We ran r2SCAN+rVV10 on AgCu2AsO4 (P1, no. 1) and found that its formation energy is -0.86 eV/atom.
When CaMn2F6 (P-3m1, no. 164) (double counting: following, bands: r2scan, kelvin: 600) is calculated with r2SCAN+DMFT at 600 K, the magnetic ions' share of the states at the poorer edge of the gap by DMFT, taken as 0 if there is no gap or a wide band sets it is 0.00 %.